Relaxed structures from a DFT study of Sc on Si's site at the C core of the 90° Shockley partial in SiC (F-43m)

They can include metastable forms and reference structures, such as a clean host or a free molecule. Learned potentials proposed many of the starting structures, and made any amorphous part.

The defect in the dipole's cell (C288ScSi287, charge -1), relaxed in r2SCAN:
576
Lattice="15.0888 -15.1411 0.0158 16.9147 15.1411 -0.0209 0 0 12.3218" pbc="T T T"
C 8.447 -7.858 0.009
Si 15.61 -7.252 0.005
C 15.644 -5.363 0.006
C 20.923 -5.393 0.009
Si 22.697 -4.794 0.026
Si 6.599 -4.688 0.008
Si 17.432 -4.736 0.006
C 22.745 -2.923 0.026
C 27.826 -2.905 0.013
C 6.522 -2.798 0.004
C 12.194 -2.818 0
C 17.535 -2.848 0.004
Si 2.87 -2.194 0.009
Si 14.034 -2.195 0.004
Si 19.34 -2.226 0.002
C 2.613 -0.307 0.031
C 14.294 -0.313 0.006
Si 0.807 0.323 0.003
Si 6.049 0.362 0.016
C 16.284 2.211 0.001
C 27.277 2.184 -0.006
Si 18.092 2.838 -0.001
Si 12.827 2.898 0.002
C 18.159 4.732 0.002
C 23.553 4.723 0
C 12.87 4.763 0.007
Si 14.632 5.377 0.005
Si 19.959 5.351 0.003
Si 25.361 5.358 -0.005
C 9.34 7.238 0.001
C 14.637 7.255 0.007
C 19.97 7.254 0
Si 11.101 7.856 0.024
Si 16.401 7.888 0
Si 21.757 7.895 0
C 16.361 9.775 -0.004
C 21.729 9.797 -0.008
Si 12.816 10.364 0.009
Si 18.125 10.41 -0.009
C 18.027 12.299 -0.016
Si 14.455 12.915 -0.017
Si 10.914 0.501 0.139
Si 23.587 2.791 0.053
C 11.072 9.72 0.054
Si 24.509 -2.316 0.157
C 25.091 -0.559 0.429
Si 8.814 0.505 1.166
C 26.542 -0.482 1.306
C 9.409 -2.726 1.447
C 13.053 -12.929 1.541
Si 14.813 -12.293 1.547
C 14.74 -10.404 1.546
C 20.031 -10.371 1.53
Si 11.151 -9.768 1.545
Si 16.506 -9.773 1.546
C 11.145 -7.858 1.543
C 16.49 -7.888 1.545
C 21.775 -7.89 1.54
Si 18.259 -7.257 1.545
Si 12.938 -7.24 1.546
C 18.284 -5.381 1.547
C 7.55 -5.285 1.544
C 12.97 -5.342 1.547
Si 9.368 -4.652 1.506
Si 14.774 -4.725 1.547
C 20.134 -2.899 1.547
C 14.878 -2.834 1.549
Si 16.697 -2.205 1.543
Si 11.339 -2.147 1.527
C 22.134 -0.47 1.518
C 16.937 -0.32 1.53
Si 18.772 0.302 1.505
Si 30.163 0.317 1.507
C 3.26 2.228 1.531
C 13.651 2.22 1.543
C 18.974 2.195 1.531
C 8.45 2.317 1.466
Si 15.431 2.849 1.543
Si 20.822 2.792 1.53
Si 26.289 2.815 1.532
Si 4.983 2.902 1.516
Si 10.202 2.946 1.526
C 15.499 4.736 1.544
C 20.858 4.708 1.54
C 26.287 4.738 1.529
C 10.222 4.792 1.54
Si 6.698 5.398 1.509
Si 11.991 5.38 1.545
Si 17.281 5.366 1.541
C 17.292 7.259 1.54
C 22.67 7.267 1.543
Si 13.746 7.874 1.547
Si 19.073 7.89 1.538
C 13.71 9.751 1.548
C 19.04 9.788 1.534
Si 15.457 10.397 1.535
Si 20.819 10.434 1.532
C 15.364 12.284 1.522
Si 17.102 12.932 1.521
C 16.88 14.823 1.516
Si 23.545 -7.297 1.554
Si 7.547 -7.217 1.553
C 23.534 -5.453 1.567
Si 20.059 -4.767 1.55
Si 25.275 -4.823 1.636
C 3.822 -2.81 1.553
Si 21.912 -2.294 1.564
Si 26.93 -2.318 1.56
Si 5.607 -2.141 1.566
C 5.334 -0.256 1.612
C 11.757 -0.297 1.59
Si 3.478 0.344 1.562
Si 13.502 0.329 1.561
C 24.483 2.342 1.602
Si 22.663 5.343 1.552
C 11.99 7.24 1.557
C 25.226 -2.972 1.737
Sc 24.148 0.253 2.073
C 9.092 -0.275 2.893
Si 8.6 -2.1 3.021
C 29.262 -0.331 3.006
Si 21.362 0.226 3.026
Si 27.376 0.279 2.964
Si 7.579 2.945 3.015
C 7.581 4.797 3.043
C 15.715 -12.926 3.085
Si 17.463 -12.288 3.09
C 12.057 -10.411 3.083
C 17.394 -10.405 3.086
Si 13.837 -9.778 3.085
Si 19.149 -9.766 3.081
C 8.447 -7.862 3.093
C 13.825 -7.883 3.085
C 19.128 -7.897 3.085
Si 15.608 -7.256 3.085
Si 20.892 -7.285 3.084
Si 10.241 -7.217 3.08
C 15.642 -5.367 3.086
C 20.891 -5.436 3.092
C 10.258 -5.291 3.069
Si 22.657 -4.863 3.104
Si 12.082 -4.698 3.086
Si 17.428 -4.74 3.086
Si 6.651 -4.631 3.091
C 22.635 -3.051 3.116
C 17.526 -2.854 3.085
C 27.839 -2.902 3.097
C 12.164 -2.801 3.097
C 6.644 -2.664 3.09
Si 2.862 -2.197 3.086
Si 14.024 -2.189 3.092
Si 19.321 -2.236 3.082
C 2.621 -0.306 3.085
C 14.296 -0.307 3.113
C 19.539 -0.346 3.069
Si 0.818 0.323 3.066
Si 10.865 0.348 3.092
Si 16.107 0.321 3.088
C 21.699 2.142 3.082
C 11.017 2.236 3.061
C 16.291 2.21 3.08
C 27.246 2.182 3.051
C 5.823 2.35 3.067
Si 18.099 2.835 3.072
Si 23.572 2.813 3.141
Si 29.033 2.827 3.054
Si 12.793 2.854 3.077
C 12.849 4.733 3.084
C 18.165 4.733 3.078
C 23.552 4.726 3.127
Si 9.344 5.395 3.075
Si 14.621 5.362 3.083
Si 19.966 5.353 3.078
Si 25.366 5.354 3.076
C 9.338 7.245 3.085
C 14.629 7.244 3.085
C 19.98 7.264 3.077
Si 11.106 7.843 3.1
Si 16.396 7.882 3.08
Si 21.773 7.911 3.081
C 11.088 9.691 3.126
C 16.357 9.77 3.075
C 21.761 9.835 3.072
Si 12.819 10.359 3.093
Si 18.121 10.406 3.071
C 18.022 12.296 3.061
Si 14.453 12.919 3.051
Si 6.014 0.5 3.214
Si 24.302 -2.381 3.364
C 23.75 -0.719 4.13
Si 8.106 0.51 4.251
C 22.22 -0.533 4.494
C 26.707 -0.393 4.549
C 13.039 -12.935 4.616
Si 14.808 -12.3 4.624
C 14.735 -10.409 4.626
C 20.03 -10.368 4.631
Si 11.149 -9.778 4.624
Si 16.503 -9.776 4.626
C 11.14 -7.868 4.62
C 16.486 -7.892 4.627
C 21.777 -7.89 4.624
Si 18.255 -7.262 4.625
Si 23.547 -7.293 4.643
Si 7.543 -7.222 4.633
Si 12.935 -7.246 4.623
C 12.969 -5.35 4.622
C 18.277 -5.387 4.628
C 7.548 -5.292 4.631
Si 20.049 -4.781 4.629
Si 9.363 -4.657 4.622
Si 14.773 -4.73 4.625
C 20.104 -2.918 4.635
C 3.804 -2.829 4.62
C 14.88 -2.842 4.626
C 9.401 -2.73 4.619
Si 21.868 -2.352 4.642
Si 26.954 -2.289 4.632
Si 16.694 -2.207 4.625
Si 5.572 -2.143 4.626
C 16.932 -0.322 4.626
Si 3.417 0.335 4.643
Si 13.438 0.34 4.649
Si 18.74 0.307 4.608
Si 30.146 0.311 4.564
C 3.254 2.228 4.62
C 13.639 2.221 4.622
C 18.96 2.199 4.615
C 8.439 2.318 4.55
Si 15.429 2.845 4.618
Si 20.799 2.803 4.611
Si 26.337 2.803 4.625
Si 4.979 2.907 4.619
Si 10.196 2.899 4.599
C 15.496 4.733 4.622
C 20.848 4.715 4.622
C 26.28 4.715 4.613
C 10.217 4.763 4.611
Si 6.699 5.395 4.595
Si 11.986 5.368 4.627
Si 17.28 5.362 4.618
Si 22.649 5.354 4.645
C 11.987 7.231 4.639
C 17.29 7.254 4.619
C 22.663 7.272 4.629
Si 13.746 7.867 4.627
Si 19.071 7.885 4.617
C 13.713 9.741 4.627
C 19.035 9.78 4.611
Si 15.458 10.397 4.614
Si 20.812 10.424 4.611
C 15.364 12.287 4.598
Si 17.104 12.932 4.598
C 16.885 14.825 4.579
C 23.545 -5.446 4.653
Si 25.309 -4.856 4.694
Si 11.294 -2.151 4.652
C 5.161 -0.282 4.68
C 11.575 -0.268 4.695
C 24.56 2.126 4.716
C 25.304 -3.03 4.759
Si 24.964 0.221 5.051
C 7.823 -0.283 5.961
C 10.27 -5.324 6.149
Si 8.317 -2.135 6.093
C 19.601 -0.345 6.123
C 29.362 -0.339 6.119
Si 21.467 0.233 6.077
Si 27.563 0.256 6.08
C 21.686 2.143 6.141
C 5.874 2.254 6.144
Si 29.042 2.829 6.148
Si 7.589 2.931 6.103
C 7.58 4.784 6.13
C 18.028 12.299 6.142
Si 14.468 12.907 6.142
C 15.71 -12.926 6.166
Si 17.458 -12.286 6.17
C 12.054 -10.413 6.166
C 17.396 -10.399 6.167
Si 13.836 -9.778 6.167
Si 19.149 -9.746 6.163
C 8.442 -7.877 6.172
C 13.822 -7.883 6.166
C 19.136 -7.875 6.165
Si 15.606 -7.256 6.167
Si 20.907 -7.26 6.164
Si 10.24 -7.238 6.161
C 15.639 -5.366 6.168
C 20.926 -5.391 6.171
Si 22.703 -4.793 6.19
Si 6.598 -4.69 6.169
Si 12.088 -4.714 6.162
Si 17.427 -4.738 6.168
C 17.524 -2.851 6.169
C 22.752 -2.916 6.196
C 27.847 -2.919 6.172
C 6.521 -2.8 6.165
C 12.192 -2.822 6.162
Si 2.87 -2.194 6.169
Si 14.031 -2.197 6.166
Si 19.321 -2.23 6.163
C 2.614 -0.307 6.189
C 14.291 -0.314 6.167
Si 0.81 0.322 6.159
Si 16.092 0.321 6.156
Si 6.049 0.361 6.177
C 16.283 2.21 6.16
C 27.268 2.155 6.156
C 11.074 2.344 6.155
Si 23.538 2.746 6.209
Si 18.09 2.838 6.155
Si 12.828 2.897 6.162
C 18.157 4.731 6.161
C 23.549 4.682 6.179
C 12.87 4.761 6.167
Si 19.956 5.349 6.161
Si 25.351 5.332 6.157
Si 9.346 5.381 6.151
Si 14.632 5.376 6.164
C 9.342 7.232 6.162
C 14.637 7.254 6.167
C 19.968 7.252 6.16
Si 11.107 7.841 6.187
Si 16.401 7.887 6.16
Si 21.755 7.894 6.164
C 11.087 9.694 6.219
C 16.361 9.774 6.155
C 21.728 9.796 6.155
Si 12.825 10.352 6.17
Si 18.125 10.409 6.151
Si 24.518 -2.298 6.302
Si 10.915 0.5 6.299
C 25.114 -0.488 6.842
Si 8.814 0.504 7.326
C 26.623 -0.49 7.504
C 9.407 -2.729 7.608
C 8.45 2.316 7.627
C 13.056 -12.933 7.699
Si 14.815 -12.294 7.706
C 14.74 -10.405 7.706
C 20.032 -10.37 7.691
Si 11.131 -9.802 7.708
Si 16.507 -9.772 7.707
C 11.13 -7.882 7.704
C 16.491 -7.885 7.706
C 21.777 -7.888 7.701
Si 12.929 -7.252 7.707
Si 18.262 -7.253 7.706
Si 23.549 -7.298 7.714
Si 7.544 -7.227 7.715
C 23.543 -5.454 7.725
C 12.964 -5.351 7.708
C 18.29 -5.373 7.707
C 7.548 -5.292 7.705
Si 20.067 -4.758 7.709
Si 9.365 -4.657 7.667
Si 14.769 -4.73 7.709
C 20.145 -2.875 7.706
C 3.82 -2.809 7.713
C 14.873 -2.837 7.713
Si 21.925 -2.283 7.72
Si 26.964 -2.334 7.722
Si 16.69 -2.206 7.707
Si 5.606 -2.142 7.727
Si 11.337 -2.15 7.688
C 22.168 -0.391 7.663
C 16.926 -0.32 7.697
Si 3.478 0.344 7.722
Si 13.5 0.328 7.723
Si 18.75 0.307 7.672
Si 30.18 0.313 7.664
C 3.261 2.228 7.692
C 13.651 2.219 7.704
C 18.961 2.197 7.694
Si 26.268 2.727 7.704
Si 15.431 2.849 7.704
Si 20.8 2.798 7.696
Si 4.983 2.902 7.677
Si 10.202 2.944 7.687
C 15.498 4.736 7.705
C 20.849 4.707 7.701
C 26.245 4.671 7.692
C 10.223 4.79 7.702
Si 22.656 5.329 7.72
Si 6.699 5.399 7.67
Si 11.993 5.376 7.708
Si 17.279 5.366 7.702
C 11.993 7.233 7.722
C 17.291 7.259 7.701
C 22.667 7.257 7.704
Si 13.748 7.871 7.71
Si 19.071 7.889 7.699
C 13.715 9.747 7.712
C 19.039 9.788 7.694
Si 15.461 10.395 7.697
Si 20.817 10.435 7.693
C 15.371 12.28 7.684
Si 17.107 12.93 7.682
C 16.892 14.822 7.673
Si 25.291 -4.835 7.785
C 5.334 -0.256 7.773
C 11.755 -0.299 7.751
C 24.381 2.113 7.804
C 25.258 -2.993 7.863
Si 23.916 0.229 8.048
C 9.092 -0.275 9.054
Si 27.437 0.273 9.11
C 15.716 -12.925 9.246
C 12.055 -10.415 9.244
C 17.397 -10.403 9.246
Si 13.836 -9.779 9.245
Si 19.151 -9.762 9.242
C 13.825 -7.884 9.245
C 19.132 -7.891 9.244
Si 15.609 -7.255 9.246
Si 20.897 -7.277 9.243
Si 10.236 -7.226 9.241
C 15.645 -5.366 9.246
C 20.902 -5.422 9.249
C 10.255 -5.297 9.23
Si 12.079 -4.701 9.247
Si 17.432 -4.736 9.247
C 17.532 -2.85 9.245
Si 2.862 -2.196 9.248
Si 19.327 -2.227 9.245
Si 8.599 -2.101 9.181
C 2.622 -0.306 9.246
C 19.546 -0.339 9.225
C 29.301 -0.333 9.165
Si 0.82 0.323 9.229
Si 21.348 0.26 9.198
C 11.017 2.236 9.222
C 16.288 2.211 9.243
C 27.255 2.174 9.212
C 5.823 2.35 9.228
Si 18.095 2.838 9.24
Si 29.037 2.826 9.213
Si 7.579 2.946 9.175
Si 12.794 2.853 9.24
C 12.849 4.733 9.248
C 18.162 4.734 9.24
C 7.582 4.798 9.204
Si 25.353 5.334 9.24
Si 9.345 5.396 9.236
Si 14.622 5.362 9.246
Si 19.962 5.354 9.243
C 9.34 7.246 9.246
C 14.63 7.244 9.249
C 19.978 7.265 9.238
Si 16.396 7.882 9.243
Si 21.77 7.912 9.239
C 16.358 9.771 9.239
C 21.759 9.836 9.231
Si 18.121 10.407 9.234
C 18.022 12.297 9.224
Si 14.463 12.918 9.216
Si 17.465 -12.286 9.251
C 8.442 -7.875 9.251
Si 22.67 -4.851 9.257
Si 6.65 -4.631 9.25
C 22.672 -3.028 9.255
C 27.85 -2.906 9.267
C 12.161 -2.803 9.258
C 6.643 -2.664 9.25
Si 14.022 -2.19 9.255
C 14.292 -0.308 9.276
Si 10.865 0.347 9.254
Si 16.102 0.323 9.254
C 21.665 2.154 9.259
Si 23.54 2.764 9.337
C 23.547 4.692 9.279
Si 11.108 7.845 9.264
C 11.091 9.693 9.289
Si 12.824 10.358 9.258
Si 24.357 -2.357 9.419
Si 6.013 0.501 9.375
C 23.846 -0.52 9.878
Si 8.106 0.51 10.411
C 22.313 -0.511 10.58
C 26.768 -0.364 10.675
Si 30.152 0.313 10.73
C 8.44 2.319 10.711
C 16.889 14.826 10.745
C 13.043 -12.932 10.776
Si 14.81 -12.298 10.784
C 14.738 -10.406 10.786
C 20.03 -10.367 10.791
Si 11.154 -9.772 10.785
Si 16.506 -9.774 10.786
C 11.143 -7.863 10.78
C 16.49 -7.887 10.786
C 21.778 -7.887 10.784
Si 18.26 -7.256 10.785
Si 23.547 -7.288 10.801
Si 7.543 -7.22 10.791
Si 12.937 -7.243 10.784
C 18.286 -5.379 10.787
C 23.542 -5.44 10.808
C 7.548 -5.29 10.789
C 12.972 -5.347 10.782
Si 20.061 -4.77 10.788
Si 25.297 -4.829 10.84
Si 9.364 -4.656 10.781
Si 14.776 -4.728 10.786
C 20.133 -2.898 10.787
C 3.804 -2.828 10.782
C 14.884 -2.84 10.787
C 9.4 -2.729 10.779
Si 21.909 -2.338 10.782
Si 26.945 -2.263 10.79
Si 11.294 -2.151 10.813
Si 16.699 -2.205 10.787
Si 5.572 -2.142 10.787
C 5.161 -0.281 10.842
C 16.938 -0.32 10.786
Si 3.416 0.335 10.806
Si 13.437 0.34 10.812
Si 18.749 0.31 10.774
C 3.254 2.228 10.781
C 13.639 2.221 10.785
C 18.958 2.202 10.782
Si 15.428 2.846 10.782
Si 20.795 2.808 10.792
Si 26.345 2.817 10.783
Si 4.979 2.908 10.78
Si 10.196 2.9 10.76
C 15.496 4.734 10.785
C 20.847 4.718 10.787
C 26.286 4.726 10.774
C 10.217 4.764 10.772
Si 6.7 5.397 10.755
Si 11.985 5.371 10.79
Si 17.28 5.363 10.782
Si 22.651 5.358 10.797
C 11.986 7.236 10.803
C 17.291 7.255 10.781
C 22.663 7.276 10.78
Si 13.746 7.869 10.791
Si 19.071 7.886 10.779
C 13.712 9.744 10.794
C 19.036 9.781 10.773
Si 15.457 10.399 10.779
Si 20.813 10.425 10.771
C 15.364 12.289 10.766
Si 17.104 12.933 10.763
C 25.27 -2.991 10.888
C 11.574 -0.268 10.857
C 24.571 2.154 10.871
Si 25.009 0.258 11.067
C 7.824 -0.282 12.122
Si 27.549 0.283 12.236
C 15.709 -12.925 12.328
Si 17.458 -12.285 12.331
C 12.064 -10.4 12.326
C 17.395 -10.399 12.328
Si 13.842 -9.772 12.327
Si 19.148 -9.745 12.324
C 13.827 -7.876 12.326
C 19.136 -7.875 12.326
Si 20.906 -7.26 12.325
Si 10.246 -7.225 12.321
C 10.273 -5.316 12.309
Si 12.092 -4.708 12.322
Si 8.318 -2.134 12.253
C 19.634 -0.343 12.268
C 29.35 -0.331 12.286
Si 21.553 0.231 12.256
Si 16.097 0.321 12.318
C 21.722 2.148 12.306
C 5.875 2.255 12.305
C 11.073 2.345 12.316
Si 29.047 2.841 12.306
Si 7.589 2.932 12.263
C 7.58 4.786 12.29
Si 9.346 5.385 12.311
